First-principles data

- monoclinic ZrO₂ (P2₁/c), Mn atom occupying a Zr lattice site (Mn_Zr), charge -1, spin 2, about C1 symmetry, nucleus: O with 1 Mn at 1.89 Å and 2 Zr at 2.06 to 2.15 Å, 1.89 Å from the atom with the most spin: PBEsol on HSE06 geometries isotropic ¹⁷O HFCC 0.55 MHz, uniaxial hyperfine constant b of the oxygen-17 nucleus (A∥ = a + 2b) 1.96 MHz, ¹⁷O C_Q -2.88 MHz, Voronoi atomic spin population ρ 0.042 electrons